Relaxed structures from a DFT study of Ni on Al's site in Al2SbAs (P-4m2)

They can include metastable forms and reference structures, such as a clean host or a free molecule. Learned potentials proposed many of the starting structures, and made any amorphous part.

A periodic cell (Al23As12NiSb12, charge -1), relaxed in r2SCAN+rVV10:
48
Lattice="-4.1789 -8.3578 -5.9181 4.1789 -8.3578 5.9181 -8.3578 4.1789 5.9181" pbc="T T T"
As -6.208 -6.265 -3.037
As -2.147 -6.257 -3.032
As -2.087 -10.419 -2.933
Al -2.069 -12.562 -1.611
Al -6.28 -8.278 -1.614
Al -2.082 -8.285 -1.623
Al -6.29 -4.254 -1.61
Al -2.088 -4.24 -1.612
Sb -0.015 -16.441 0.025
Sb 0.008 -12.817 0.016
Sb -0.005 -8.434 0.009
Sb -8.361 -8.341 0.01
Sb -4.174 -8.344 -0.017
Sb -8.368 -4.161 0.009
Sb -4.185 -4.184 -0.003
Sb -0.008 -4.105 0.019
Al 0.002 -10.603 1.604
Al -4.154 -10.451 1.552
Al -4.19 -6.269 1.592
Al -0.01 -6.271 1.572
Al -8.374 -6.248 1.598
Al -8.383 -2.087 1.636
Al -4.174 -2.087 1.588
Al 0.001 -1.938 1.611
Ni 0.008 -14.624 1.707
As -6.241 -10.454 2.915
As -2.087 -10.49 2.961
As 2.093 -10.479 2.972
As -6.279 -6.273 2.97
As -2.091 -6.272 2.953
As -6.261 -2.084 2.969
As -2.089 -2.049 2.97
Al -6.291 -12.51 4.326
Al -6.276 -8.391 4.312
Al -2.079 -8.378 4.308
Al 2.093 -8.353 4.314
Al -6.268 -4.179 4.324
Al -2.068 -4.165 4.306
Al -6.274 0.013 4.33
Sb -4.173 -8.378 5.906
Sb 0 -8.346 5.92
Sb -4.164 -4.187 5.909
Sb 0.017 -4.201 5.906
Al -4.186 -6.286 7.504
Al -4.176 -2.088 7.497
Al 0.02 -6.267 7.559
As -6.283 -2.103 8.839
As -2.109 -6.259 8.887

A periodic cell (Al23As12NiSb12, charge -1, atomic moments summing to 1.5 μB), relaxed in r2SCAN+rVV10 with forces of up to 0.16 eV/Å left:
48
Lattice="-4.1789 -8.3578 -5.9181 4.1789 -8.3578 5.9181 -8.3578 4.1789 5.9181" pbc="T T T"
Ni -4.174 -6.263 -4.135
As -6.284 -6.271 -3.064
Al -6.285 -8.318 -1.655
Al -6.285 -4.223 -1.659
Al -2.046 -12.546 -1.552
Al -2.074 -8.321 -1.646
Al -2.075 -4.223 -1.645
Sb -8.347 -8.354 -0.004
Sb -0.004 -8.374 -0.004
Sb -4.183 -8.35 -0.047
Sb -8.342 -4.179 -0.014
Sb -4.183 -4.194 -0.046
Sb -0.005 -4.165 -0.002
Sb 0.005 -16.553 0.113
Sb 0.005 -12.694 0.104
Al -0.001 -10.498 1.578
Al -4.193 -10.436 1.565
Al -8.358 -6.261 1.591
Al -4.193 -6.274 1.57
Al 0.01 -6.269 1.591
Al -8.317 -2.094 1.596
Al -4.161 -2.099 1.555
Al 0.018 -2.039 1.578
As -2.102 -10.452 2.936
As -2.095 -6.268 2.939
As -10.426 -2.094 2.866
As -2.082 -2.087 2.938
As -6.266 -10.443 2.962
As 2.08 -10.441 2.977
As -10.435 -6.28 2.974
As -6.27 -6.281 2.971
As 2.091 -6.27 2.971
As -6.228 -2.094 2.954
Al -2.092 -8.364 4.298
Al -6.265 -4.181 4.32
Al -2.09 -4.172 4.302
Al -6.268 -0.002 4.324
Al -6.312 -12.517 4.368
Al -6.306 -8.371 4.364
Al 2.133 -8.35 4.37
Sb -4.167 -8.359 5.912
Sb -0.013 -8.346 5.908
Sb -4.172 -4.182 5.92
Sb -0.012 -4.183 5.909
Al -4.202 -6.275 7.518
Al -0.054 -6.262 7.529
Al -4.179 -2.086 7.515
As -2.132 -6.255 8.904

A periodic cell (Al23As12NiSb12, charge +1), relaxed in r2SCAN+rVV10:
48
Lattice="-4.1789 -8.3578 -5.9181 4.1789 -8.3578 5.9181 -8.3578 4.1789 5.9181" pbc="T T T"
Ni -4.174 -6.264 -4.04
As -6.304 -6.276 -3.137
Al -6.268 -8.355 -1.675
Al -2.1 -8.345 -1.668
Al -6.257 -4.206 -1.689
Al -2.103 -4.194 -1.656
Al -2.088 -12.594 -1.528
Sb -4.186 -8.346 -0.067
Sb -4.188 -4.213 -0.051
Sb -8.34 -8.346 -0.031
Sb -8.315 -4.204 -0.021
Sb 0.018 -16.502 0.166
Sb 0.018 -12.748 0.157
Al -4.193 -10.427 1.547
Al -4.164 -2.109 1.539
Al -8.343 -6.285 1.589
Al -4.203 -6.291 1.572
Al 0 -6.269 1.602
Al -8.245 -2.096 1.553
Al -0.006 -10.469 1.662
Al 0.024 -2.062 1.664
As -10.398 -2.095 2.791
As -6.261 -10.433 2.946
As -2.124 -10.442 2.936
As -2.101 -6.27 2.923
As -2.095 -2.106 2.93
As 2.092 -10.4 3.002
As -10.407 -6.315 2.993
As -6.279 -6.304 2.984
As -6.213 -2.095 2.959
Al -2.093 -8.348 4.288
Al -6.245 -4.19 4.301
Al -2.108 -4.188 4.292
Al -6.262 0.001 4.317
Al -6.267 -12.468 4.366
Al -6.262 -8.404 4.371
Al 2.09 -8.293 4.394
Sb -4.147 -8.34 5.921
Sb -0.038 -8.341 5.922
Sb -8.36 -4.207 5.873
Sb -4.175 -4.182 5.921
Sb -0.039 -4.182 5.914
Sb -8.369 0.029 5.89
Al -4.206 -6.256 7.523
Al -0.133 -6.252 7.52
Al -4.167 -2.081 7.492
As -2.167 -6.228 8.944
As -6.26 -2.083 8.869

A periodic cell (Al23As12NiSb12, charge +1, atomic moments summing to 1.4 μB), relaxed in r2SCAN+rVV10:
48
Lattice="-4.1789 -8.3578 -5.9181 4.1789 -8.3578 5.9181 -8.3578 4.1789 5.9181" pbc="T T T"
As -6.235 -6.263 -3.043
Al -2.09 -12.572 -1.597
Al -6.27 -8.333 -1.636
Al -2.099 -8.339 -1.619
Al -6.271 -4.205 -1.631
Al -2.108 -4.197 -1.611
Sb -4.187 -8.352 -0.029
Sb -8.353 -8.346 -0.019
Sb -8.356 -4.188 0
Sb -4.196 -4.189 -0.009
Sb 0.001 -16.498 0.08
Sb 0.019 -12.75 0.075
Al -4.174 -10.44 1.561
Al -8.353 -6.276 1.589
Al -4.192 -6.281 1.585
Al -0.004 -6.269 1.595
Al -8.345 -2.097 1.59
Al -4.19 -2.098 1.579
Ni 0.008 -14.621 1.746
Al 0.001 -10.519 1.657
Al 0.007 -2.02 1.653
As -6.261 -10.448 2.927
As -2.092 -6.27 2.94
As -10.471 -2.089 2.895
As -2.108 -10.458 2.959
As -10.419 -6.274 2.98
As -6.278 -6.289 2.97
As -6.267 -2.095 2.968
As -2.101 -2.079 2.952
Al -6.262 -12.501 4.313
Al -6.248 -8.394 4.312
Al -2.087 -8.355 4.296
Al 2.075 -8.326 4.327
Al -6.261 -4.191 4.311
Al -2.085 -4.179 4.296
Al -6.265 0.004 4.311
Sb -4.164 -8.359 5.928
Sb -0.014 -8.349 5.932
Sb -8.36 -4.234 5.904
Sb -4.167 -4.181 5.904
Sb 0 -4.181 5.91
Sb -8.363 0.05 5.905
Al -4.182 -6.259 7.503
Al -0.028 -6.253 7.518
Al -4.171 -2.085 7.481
As -6.262 -2.092 8.848
As -6.248 -6.264 8.901
As -2.113 -6.25 8.898

A periodic cell (Al23As12NiSb12, charge +3), relaxed in r2SCAN+rVV10:
48
Lattice="-4.1789 -8.3578 -5.9181 4.1789 -8.3578 5.9181 -8.3578 4.1789 5.9181" pbc="T T T"
Sb -4.179 -8.144 -5.712
Ni -4.18 -6.251 -4.087
As -6.269 -6.26 -3.105
Al -6.262 -8.361 -1.674
Al -2.111 -8.36 -1.654
Al -6.269 -4.174 -1.689
Al -2.087 -12.579 -1.568
Al -2.136 -4.176 -1.638
Sb -4.19 -8.343 -0.054
Sb -4.188 -12.521 0.013
Sb -8.356 -4.202 0.003
Sb -4.221 -4.191 -0.025
Sb -0.025 -4.142 -0.029
Sb 0.04 -12.735 0.197
Al -4.2 -10.411 1.562
Al -8.342 -6.295 1.591
Al -4.198 -6.282 1.578
Al 0.003 -6.261 1.615
Al -8.286 -2.1 1.569
Al -4.194 -2.104 1.569
Al -0.011 -10.443 1.684
Al 0.02 -2.079 1.683
As -10.448 -2.091 2.841
As -6.28 -10.428 2.948
As -2.137 -10.424 2.949
As -2.097 -6.257 2.928
As -2.101 -2.097 2.938
As 2.095 -10.403 3.006
As -10.398 -6.305 2.99
As -6.275 -6.291 2.976
As -6.247 -2.091 2.98
Al -6.272 -12.471 4.319
Al -6.243 -8.386 4.322
Al -2.104 -8.329 4.273
Al -6.251 -4.191 4.295
Al -2.101 -4.181 4.283
Al -6.276 0.006 4.307
Al 2.073 -8.297 4.355
Sb -8.356 -4.201 5.882
Sb -4.163 -4.171 5.92
Sb -4.167 0.019 5.876
Sb -4.157 -8.337 5.963
Sb -0.035 -8.341 5.952
Al -4.207 -6.233 7.524
Al -0.121 -6.238 7.508
Al -4.17 -2.072 7.48
As -2.155 -6.228 8.938
As -6.249 -2.078 8.867

A periodic cell (Al23As12NiSb12, charge +3, atomic moments summing to 1.1 μB), relaxed in r2SCAN+rVV10:
48
Lattice="-4.1789 -8.3578 -5.9181 4.1789 -8.3578 5.9181 -8.3578 4.1789 5.9181" pbc="T T T"
Sb -4.173 -8.149 -5.732
Ni -4.177 -6.26 -4.077
As -6.28 -6.272 -3.132
Al -6.254 -8.363 -1.687
Al -2.101 -8.356 -1.668
Al -6.252 -4.194 -1.699
Al -2.114 -4.189 -1.655
Al -2.076 -12.589 -1.555
Sb -4.187 -8.348 -0.068
Sb -8.328 -4.214 -0.04
Sb -4.204 -4.207 -0.047
Sb -0.023 -4.15 -0.034
Sb 0.032 -12.743 0.177
Al -4.19 -10.421 1.573
Al -8.341 -6.294 1.618
Al -4.195 -6.292 1.592
Al 0.007 -6.268 1.596
Al -8.265 -2.103 1.581
Al -4.175 -2.115 1.572
Al -0.005 -10.456 1.663
Al 0.025 -2.078 1.664
As -10.428 -2.098 2.808
As -2.122 -10.438 2.937
As -2.091 -6.271 2.917
As -2.091 -2.107 2.928
As -6.263 -10.434 2.95
As 2.086 -10.402 3.004
As -10.406 -6.315 2.989
As -6.27 -6.304 2.982
As -6.226 -2.098 2.969
Al -6.285 -12.471 4.35
Al -6.263 -8.398 4.349
Al -2.083 -8.344 4.27
Al -6.262 -4.195 4.298
Al -2.086 -4.192 4.274
Al -6.282 -0.001 4.314
Al 2.087 -8.296 4.369
Sb -4.144 -8.336 5.917
Sb -0.032 -8.344 5.937
Sb -8.363 -4.207 5.873
Sb -4.163 -4.176 5.888
Sb -0.017 -4.176 5.918
Sb -4.156 0.01 5.853
Al -0.127 -6.245 7.537
Al -4.165 -2.081 7.517
Al -4.209 -6.243 7.55
As -2.161 -6.229 8.945
As -6.258 -2.083 8.866

A periodic cell (Al23As12NiSb12, charge -3), relaxed in r2SCAN+rVV10:
48
Lattice="-4.1789 -8.3578 -5.9181 4.1789 -8.3578 5.9181 -8.3578 4.1789 5.9181" pbc="T T T"
As -2.214 -6.29 -3.054
As -6.158 -6.267 -3.043
As -2.103 -10.433 -2.946
Al -2.077 -8.289 -1.651
Al -2.083 -4.284 -1.656
Al -1.993 -12.522 -1.567
Al -6.267 -8.281 -1.642
Al -6.297 -4.257 -1.636
Sb -4.143 -12.563 0.008
Sb -8.339 -8.364 0.027
Sb -4.171 -8.358 -0.01
Sb -0.008 -8.379 0.02
Sb -8.375 -4.166 0.001
Sb -4.178 -4.187 -0.024
Sb -0.016 -4.191 0.021
Sb -0.015 -16.56 0.121
Sb -0.01 -12.738 0.119
Al -0.003 -10.541 1.532
Al 0.009 -2.032 1.538
Al -4.188 -10.453 1.593
Al -4.185 -6.263 1.588
Al 0.02 -6.284 1.61
Al -8.373 -6.247 1.608
Al -4.16 -2.1 1.584
Ni -0.01 -14.65 1.691
Al -8.425 -2.111 1.666
As -6.267 -10.468 2.99
As -2.086 -10.47 2.957
As 2.067 -10.501 2.963
As -6.265 -6.265 2.978
As -2.089 -6.276 2.975
As 2.092 -6.295 2.997
As -6.252 -2.098 2.958
As -2.073 -2.08 2.966
Al -2.087 -8.387 4.337
Al -6.265 -4.174 4.338
Al -2.062 -4.169 4.335
Al -6.268 -0.017 4.346
Al -6.366 -12.578 4.383
Al -6.364 -8.362 4.374
Al 2.177 -8.421 4.359
Sb -4.198 -8.396 5.917
Sb 0.024 -8.352 5.917
Sb -4.162 -4.191 5.944
Al -4.195 -6.312 7.529
Al 0.052 -6.284 7.584
Al -4.181 -2.091 7.553
As -2.097 -6.298 8.887

A periodic cell (Al23As12NiSb12, charge -2, atomic moments summing to 0.8 μB), relaxed in r2SCAN+rVV10 with forces of up to 0.14 eV/Å left:
48
Lattice="-4.1789 -8.3578 -5.9181 4.1789 -8.3578 5.9181 -8.3578 4.1789 5.9181" pbc="T T T"
As -6.213 -6.266 -3.033
As -2.164 -6.267 -3.035
As -2.104 -10.422 -2.947
Al -2.031 -12.526 -1.585
Al -6.284 -8.284 -1.627
Al -2.081 -8.287 -1.635
Al -6.3 -4.245 -1.626
Al -2.086 -4.248 -1.634
Sb -0.011 -8.384 0.013
Sb -8.361 -8.348 0.014
Sb -4.18 -8.349 -0.017
Sb -8.381 -4.161 -0.004
Sb -4.186 -4.179 -0.019
Sb -0.015 -4.155 0.016
Sb -0.021 -16.535 0.076
Sb -0.006 -12.724 0.067
Al -0.006 -10.544 1.55
Al -4.182 -10.448 1.575
Al -4.192 -6.262 1.584
Al 0.005 -6.27 1.589
Al -8.38 -6.242 1.598
Al -8.402 -2.091 1.635
Al -4.173 -2.087 1.582
Al -0.001 -1.998 1.556
Ni -0.006 -14.625 1.701
As -6.265 -10.453 2.954
As -2.091 -10.472 2.952
As 2.07 -10.479 2.96
As -6.276 -6.262 2.966
As -2.094 -6.269 2.958
As 2.08 -6.279 2.965
As -6.262 -2.087 2.957
As -2.084 -2.065 2.962
Al -6.335 -8.362 4.342
Al -2.092 -8.377 4.316
Al 2.138 -8.385 4.338
Al -6.275 -4.172 4.328
Al -2.075 -4.164 4.316
Al -6.28 0.002 4.332
Al -6.345 -12.543 4.353
Sb -4.194 -8.377 5.903
Sb 0.005 -8.346 5.908
Sb -4.171 -4.185 5.922
Sb 0.017 -4.194 5.91
Al -4.199 -6.294 7.513
Al -4.188 -2.087 7.522
Al 0.02 -6.271 7.556
As -2.11 -6.274 8.881

A periodic cell (Al23As12NiSb12, atomic moments summing to 0.9 μB), relaxed in r2SCAN+rVV10 with forces of up to 0.14 eV/Å left:
48
Lattice="-4.1789 -8.3578 -5.9181 4.1789 -8.3578 5.9181 -8.3578 4.1789 5.9181" pbc="T T T"
Ni -4.175 -6.263 -4.112
As -6.288 -6.267 -3.071
As -2.072 -10.455 -2.929
Al -2.093 -12.578 -1.574
Al -6.289 -8.314 -1.641
Al -2.088 -8.321 -1.631
Al -6.289 -4.229 -1.64
Al -2.093 -4.217 -1.621
Sb -0.009 -8.417 -0.007
Sb -8.356 -8.347 -0.004
Sb -4.189 -8.348 -0.043
Sb -8.346 -4.182 0.003
Sb -4.195 -4.193 -0.027
Sb -0.007 -4.126 0
Sb -0.005 -16.477 0.072
Sb 0.001 -12.771 0.066
Al -0.009 -10.54 1.642
Al -4.182 -10.44 1.55
Al -8.361 -6.269 1.596
Al -4.204 -6.28 1.578
Al -0.015 -6.27 1.59
Al -8.312 -2.092 1.6
Al -4.176 -2.096 1.565
Al 0.008 -1.997 1.64
As -6.259 -10.446 2.93
As -2.107 -6.271 2.938
As -10.43 -2.088 2.867
As -2.099 -2.073 2.949
As -2.115 -10.467 2.952
As 2.088 -10.444 2.992
As -6.283 -6.291 2.979
As -6.239 -2.093 2.969
Al -6.277 -12.491 4.346
Al -6.27 -8.399 4.339
Al -2.097 -8.362 4.298
Al -6.264 -4.188 4.319
Al -2.096 -4.174 4.297
Al -6.268 0.007 4.325
Al 2.078 -8.323 4.351
Sb -4.168 -8.36 5.919
Sb -0.032 -8.344 5.92
Sb -4.175 -4.186 5.913
Sb -0.024 -4.189 5.907
Al -4.202 -6.269 7.514
Al -0.07 -6.258 7.534
Al -4.18 -2.088 7.494
As -2.145 -6.244 8.915
As -6.281 -2.095 8.853

A periodic cell (Al23As12NiSb12, atomic moments summing to 2 μB), relaxed in r2SCAN+rVV10:
48
Lattice="-4.1789 -8.3578 -5.9181 4.1789 -8.3578 5.9181 -8.3578 4.1789 5.9181" pbc="T T T"
Sb -4.176 -8.235 -5.808
As -6.22 -6.267 -3.034
Al -2.058 -12.548 -1.572
Al -6.269 -8.336 -1.642
Al -2.096 -8.341 -1.629
Al -6.269 -4.202 -1.642
Al -2.098 -4.203 -1.629
Sb -4.176 -12.534 -0.002
Sb -4.187 -8.357 -0.026
Sb -8.355 -4.185 -0.016
Sb -4.189 -4.185 -0.02
Sb -0.008 -4.166 -0.012
Sb 0.016 -12.659 0.105
Al 0.002 -10.472 1.606
Al -4.186 -10.439 1.58
Al -8.358 -6.269 1.585
Al -4.189 -6.275 1.58
Al 0.009 -6.268 1.595
Al -8.366 -2.097 1.586
Al -4.185 -2.097 1.577
Al 0.007 -2.067 1.606
Ni 0.004 -14.623 1.689
As -2.09 -6.267 2.944
As -10.489 -2.096 2.895
As -2.095 -2.091 2.949
As -6.273 -10.446 2.958
As -2.1 -10.446 2.952
As 2.099 -10.44 2.973
As -10.43 -6.28 2.971
As -6.276 -6.279 2.965
As -6.271 -2.095 2.955
Al -6.296 -12.523 4.337
Al -6.285 -8.37 4.336
Al -2.088 -8.355 4.303
Al 2.114 -8.347 4.346
Al -6.268 -4.183 4.315
Al -2.086 -4.178 4.306
Al -6.272 -0.002 4.313
Sb -4.171 -8.356 5.92
Sb -0.004 -8.351 5.923
Sb -8.364 -4.194 5.907
Sb -4.17 -4.181 5.912
Sb -4.173 0.006 5.9
Al -4.183 -6.266 7.509
Al -0.007 -6.258 7.518
Al -4.174 -2.085 7.498
As -2.101 -6.258 8.89
As -6.255 -2.089 8.879

A periodic cell (Al23As12NiSb12, charge +2, atomic moments summing to 0.6 μB), relaxed in r2SCAN+rVV10:
48
Lattice="-4.1789 -8.3578 -5.9181 4.1789 -8.3578 5.9181 -8.3578 4.1789 5.9181" pbc="T T T"
Sb -4.166 -8.167 -5.75
Ni -4.177 -6.266 -4.091
As -6.28 -6.277 -3.122
Al -6.269 -8.37 -1.677
Al -2.108 -8.364 -1.665
Al -6.266 -4.197 -1.693
Al -2.122 -4.191 -1.653
Al -2.092 -12.594 -1.558
Sb -4.189 -8.355 -0.067
Sb -8.333 -4.211 -0.014
Sb -4.207 -4.209 -0.047
Sb 0.033 -12.741 0.16
Al -4.198 -10.428 1.55
Al -8.266 -2.106 1.55
Al -4.179 -2.117 1.546
Al -8.339 -6.299 1.582
Al -4.199 -6.295 1.566
Al 0.003 -6.272 1.602
Al -0.008 -10.46 1.664
Al 0.021 -2.086 1.668
As -10.426 -2.103 2.807
As -6.27 -10.441 2.942
As -2.129 -10.442 2.934
As -2.098 -6.274 2.917
As -2.098 -2.112 2.929
As 2.096 -10.411 2.992
As -10.401 -6.318 2.982
As -6.274 -6.304 2.971
As -6.231 -2.103 2.961
Al -6.264 -12.482 4.335
Al -6.246 -8.401 4.335
Al -2.096 -8.349 4.273
Al -6.242 -4.199 4.291
Al -2.103 -4.196 4.281
Al -6.265 -0.008 4.306
Al 2.077 -8.306 4.364
Sb -4.149 -8.345 5.934
Sb -0.035 -8.349 5.932
Sb -8.355 -4.208 5.867
Sb -4.165 -4.184 5.915
Sb -0.023 -4.182 5.92
Sb -8.374 0.023 5.876
Sb -4.165 0.005 5.877
Al -4.2 -6.252 7.514
Al -0.122 -6.255 7.51
Al -4.167 -2.085 7.48
As -2.157 -6.24 8.934
As -6.254 -2.089 8.861

A periodic cell (Al47As24NiSb24, charge -1, atomic moments summing to 1.5 μB), relaxed in r2SCAN+rVV10:
96
Lattice="0 8.3578 11.8363 8.3578 -12.5367 0 8.3578 12.5367 0" pbc="T T T"
Sb 4.178 -4.178 0.004
Sb 8.358 -4.217 0.014
Sb 12.541 -4.178 0.004
Sb 8.359 -0.003 0.003
Sb 8.359 4.19 0.002
Sb 8.359 8.4 0.012
Sb 8.36 -12.349 0.106
Sb 8.357 -8.542 0.104
Al 8.359 -6.352 1.577
Al 4.179 -2.078 1.593
Al 8.36 -2.105 1.595
Al 12.54 -2.079 1.593
Al 4.215 2.09 1.611
Al 8.359 2.094 1.601
Al 12.502 2.089 1.61
Al 4.177 6.258 1.592
Al 8.36 6.29 1.595
Al 12.541 6.258 1.592
Al 8.359 10.533 1.576
Ni 8.358 -10.445 1.797
As 2.116 2.093 2.876
As 14.599 2.093 2.877
As 6.27 -6.279 2.958
As 10.448 -6.279 2.958
As 6.27 -2.092 2.962
As 10.448 -2.092 2.963
As 6.293 2.093 2.973
As 10.423 2.092 2.974
As 6.269 6.274 2.961
As 10.449 6.274 2.962
As 6.27 10.461 2.958
As 10.447 10.461 2.957
Al 6.272 -4.19 4.32
Al 10.445 -4.19 4.321
Al 2.105 0.049 4.281
Al 6.269 -0.001 4.333
Al 10.445 -0.001 4.334
Al 14.613 0.049 4.282
Al 2.105 4.134 4.285
Al 14.614 4.135 4.287
Al 6.268 4.185 4.334
Al 10.447 4.185 4.334
Al 6.269 8.371 4.319
Al 10.449 8.372 4.319
Sb 8.361 -8.359 5.885
Sb 8.359 -4.176 5.924
Sb 4.173 0.001 5.921
Sb 8.357 -0.008 5.931
Sb 12.545 0.001 5.921
Sb 4.173 4.182 5.927
Sb 8.358 4.179 5.93
Sb 12.544 4.182 5.926
Sb 4.18 8.361 5.92
Sb 8.36 8.367 5.918
Sb 12.539 8.361 5.919
Sb 8.36 12.55 5.878
Al 8.359 -6.28 7.507
Al 8.359 -2.093 7.536
Al 4.193 2.088 7.524
Al 8.359 2.085 7.529
Al 12.526 2.088 7.524
Al 4.171 6.273 7.524
Al 8.359 6.275 7.516
Al 12.547 6.274 7.523
Al 4.172 10.45 7.522
Al 8.36 10.472 7.496
Al 12.546 10.451 7.521
Al 8.36 14.631 7.49
As 6.268 -2.091 8.894
As 10.449 -2.091 8.894
As 6.277 2.074 8.903
As 10.44 2.074 8.903
As 2.079 6.283 8.893
As 6.271 6.267 8.881
As 10.447 6.267 8.881
As 14.637 6.284 8.893
As 6.274 10.453 8.873
As 10.444 10.454 8.873
As 6.274 14.634 8.87
As 10.444 14.635 8.87
Al 2.086 4.186 10.242
Al 6.272 4.174 10.248
Al 10.445 4.174 10.248
Al 14.632 4.186 10.242
Al 6.27 8.36 10.24
Al 10.447 8.361 10.239
Al 6.271 12.547 10.237
Al 10.447 12.547 10.237
Al 6.314 -0.018 10.294
Al 10.402 -0.018 10.294
Al 2.042 8.372 10.292
Al 14.676 8.372 10.292
Sb 4.183 8.367 11.829
Sb 12.534 8.365 11.828
Sb 4.187 12.526 11.829
Sb 12.531 12.526 11.83

A periodic cell (Al47As24NiSb24, charge +1, atomic moments summing to 1.4 μB), relaxed in r2SCAN+rVV10:
96
Lattice="0 8.3578 11.8363 8.3578 -12.5367 0 8.3578 12.5367 0" pbc="T T T"
Sb 8.356 -4.276 0.014
Sb 4.176 -4.178 0.017
Sb 12.535 -4.18 0.015
Sb 4.174 0.001 0.011
Sb 8.357 -0.03 0.016
Sb 12.537 -0.002 0.01
Sb 4.178 4.175 0.009
Sb 8.358 4.208 0.015
Sb 12.537 4.174 0.01
Sb 8.355 8.45 0.011
Sb 8.355 -12.31 0.074
Sb 8.356 -8.584 0.071
Al 8.358 -6.382 1.638
Al 4.178 -2.088 1.604
Al 8.355 -2.144 1.604
Al 12.534 -2.09 1.605
Al 4.187 2.09 1.607
Al 8.358 2.092 1.597
Al 12.527 2.088 1.606
Al 4.179 6.265 1.603
Al 8.357 6.321 1.604
Al 12.535 6.266 1.601
Al 8.356 10.559 1.633
Ni 8.357 -10.445 1.747
As 2.057 2.096 2.905
As 14.656 2.091 2.905
As 6.262 -6.292 2.971
As 10.452 -6.29 2.974
As 6.267 -2.099 2.964
As 10.442 -2.098 2.964
As 6.275 2.092 2.973
As 10.438 2.093 2.973
As 6.27 6.275 2.963
As 10.444 6.276 2.962
As 6.264 10.467 2.971
As 10.447 10.469 2.971
Al 6.265 -4.189 4.325
Al 10.445 -4.187 4.325
Al 2.08 0.032 4.31
Al 6.261 -0.004 4.323
Al 10.446 -0.002 4.324
Al 14.631 0.029 4.312
Al 2.09 4.153 4.321
Al 6.267 4.186 4.331
Al 10.445 4.188 4.33
Al 14.628 4.151 4.319
Al 6.272 8.363 4.324
Al 10.439 8.365 4.324
Sb 8.355 -4.184 5.913
Sb 4.169 0.016 5.922
Sb 8.355 -0.002 5.917
Sb 12.541 0.016 5.923
Sb 0.002 4.181 5.926
Sb 4.18 4.172 5.939
Sb 8.357 4.178 5.933
Sb 12.536 4.172 5.935
Sb 4.181 8.347 5.92
Sb 12.53 8.35 5.918
Sb 8.356 8.363 5.925
Sb 8.357 12.545 5.923
Al 8.355 -6.26 7.521
Al 8.356 -2.093 7.502
Al 4.181 2.086 7.541
Al 8.357 2.081 7.521
Al 12.533 2.088 7.541
Al 4.173 6.272 7.534
Al 8.357 6.273 7.523
Al 12.541 6.273 7.53
Al 4.197 10.447 7.502
Al 12.516 10.448 7.5
Al 8.356 10.453 7.518
Al 8.357 14.63 7.525
As 6.258 -2.088 8.855
As 10.453 -2.087 8.854
As 6.281 2.073 8.902
As 10.432 2.073 8.9
As 2.074 6.285 8.899
As 6.27 6.255 8.892
As 10.444 6.256 8.89
As 14.635 6.285 8.899
As 6.27 10.447 8.887
As 10.442 10.448 8.885
As 6.271 14.635 8.895
As 10.442 14.636 8.895
Al 6.268 -0.034 10.249
Al 10.444 -0.033 10.249
Al 2.084 8.393 10.248
Al 6.268 8.353 10.244
Al 10.443 8.354 10.242
Al 14.626 8.392 10.248
Al 6.27 12.541 10.245
Al 10.444 12.541 10.244
Al 2.091 4.194 10.256
Al 6.262 4.164 10.258
Al 10.448 4.164 10.256
Al 14.621 4.193 10.254

A periodic cell (Al47As24NiSb24, charge -2, atomic moments summing to 0.8 μB), relaxed in r2SCAN+rVV10:
96
Lattice="0 8.3578 11.8363 8.3578 -12.5367 0 8.3578 12.5367 0" pbc="T T T"
Sb 4.177 -4.177 0.003
Sb 8.357 -4.218 0.013
Sb 12.538 -4.177 0.003
Sb 8.355 -0.004 0.004
Sb 8.355 4.183 0
Sb 8.357 8.402 0.009
Sb 8.355 -12.33 0.081
Sb 8.357 -8.567 0.079
Al 8.357 -6.381 1.545
Al 8.357 10.56 1.549
Al 4.166 -2.07 1.59
Al 8.358 -2.107 1.595
Al 12.548 -2.071 1.59
Al 4.145 2.087 1.638
Al 8.357 2.09 1.605
Al 12.568 2.086 1.636
Al 4.164 6.249 1.584
Al 12.55 6.249 1.584
Al 8.358 6.289 1.586
Ni 8.357 -10.447 1.736
As 2.046 2.089 2.894
As 14.667 2.088 2.892
As 6.276 -6.297 2.952
As 10.437 -6.297 2.953
As 6.263 -2.094 2.959
As 10.45 -2.094 2.96
As 6.276 2.088 2.957
As 10.438 2.088 2.958
As 6.264 6.273 2.95
As 10.45 6.272 2.952
As 6.276 10.473 2.958
As 10.437 10.473 2.958
Al 6.273 -4.204 4.308
Al 10.44 -4.204 4.308
Al 6.265 0.002 4.329
Al 10.448 0.002 4.331
Al 2.098 0.072 4.289
Al 14.615 0.072 4.289
Al 2.096 4.107 4.287
Al 14.618 4.106 4.286
Al 6.262 4.178 4.32
Al 10.451 4.177 4.323
Al 6.266 8.376 4.305
Al 10.446 8.376 4.305
Sb 8.357 -8.367 5.893
Sb 8.357 -4.187 5.919
Sb 4.171 -0.009 5.923
Sb 8.356 -0.007 5.928
Sb 12.543 -0.01 5.923
Sb 4.173 4.183 5.915
Sb 8.356 4.184 5.914
Sb 12.544 4.188 5.914
Sb 4.177 8.351 5.908
Sb 8.356 8.366 5.91
Sb 12.537 8.352 5.908
Sb 8.356 12.543 5.894
Al 8.357 -6.292 7.506
Al 8.357 -2.099 7.531
Al 4.189 2.092 7.511
Al 8.358 2.095 7.52
Al 12.525 2.093 7.509
Al 4.18 6.263 7.516
Al 8.356 6.276 7.512
Al 12.534 6.265 7.516
Al 4.16 10.44 7.519
Al 12.555 10.441 7.518
Al 8.357 10.465 7.503
Al 8.357 14.626 7.5
As 6.267 -2.099 8.89
As 10.445 -2.097 8.891
As 6.269 2.088 8.886
As 10.446 2.088 8.885
As 2.089 6.268 8.876
As 6.271 6.277 8.884
As 10.441 6.276 8.883
As 14.624 6.267 8.876
As 6.265 10.447 8.873
As 10.447 10.447 8.873
As 6.265 14.624 8.874
As 10.447 14.625 8.875
Al 2.084 4.181 10.236
Al 6.272 4.178 10.242
Al 10.441 4.178 10.242
Al 14.629 4.179 10.236
Al 6.254 12.537 10.246
Al 10.457 12.537 10.246
Al 6.336 -0.005 10.273
Al 10.377 -0.004 10.275
Al 14.696 8.349 10.275
Al 2.013 8.351 10.276
Al 6.255 8.364 10.254
Al 10.453 8.364 10.251
Sb 4.156 8.376 11.827
Sb 12.552 8.375 11.825
Sb 4.16 12.513 11.828
Sb 12.553 12.513 11.825
